First-principles data

crystal  symmetry  system  method  remark  result
ScTaN2 (scandium tantalum nitride)  P63/mmc, #194  strained +1.5% in shear between [11-20] and [0001]  WC  -  average DOS within approximately ±0.2 eV of the Fermi level 0.017 states/eV per atom
Hf3TaC4  Pm-3m  -  DFT-PBE  -  average DOS within approximately ±0.2 eV of the Fermi level 0.179 states/eV per atom
InBAs2  P-4m2  -  DFT (LDA)  -  average DOS within approximately ±0.2 eV of the Fermi level 0.040 states/eV per atom
GaSb (gallium antimonide)  R-3m, #166  -  DFT-PBEsol  doubtful  average DOS within approximately ±0.2 eV of the Fermi level 0.041 states/eV per atom
TiVCN  P3m1  on the lattice of TiNbCN  DFT-PBE  -  average DOS within approximately ±0.2 eV of the Fermi level 0.713 states/eV per atom; average Fermi velocity 2.152 10⁵ m/s; spin polarization near the Fermi level 17.21 %; maximum atom-resolved spin moment 0.597 μB
HfNb2N3 (hafnium niobium nitride)  P-3m1, #164  lattice parameters set to HfZr2N3 values  PBE+rVV10L  -  average DOS within approximately ±0.2 eV of the Fermi level 0.479 states/eV per atom
HgPBr  Cm, #8  -  DFT (LDA)  -  average DOS within approximately ±0.2 eV of the Fermi level 0.151 states/eV per atom; average Fermi velocity 4.201 10⁵ m/s
In4PO4I  C2/m, #12  +1% strain applied along the [100] axis  DFT-PBEsol  -  average DOS within approximately ±0.2 eV of the Fermi level 0.334 states/eV per atom; strain-induced change in total energy 0.360 meV/atom; uniaxial stress (tension positive) 0.612 GPa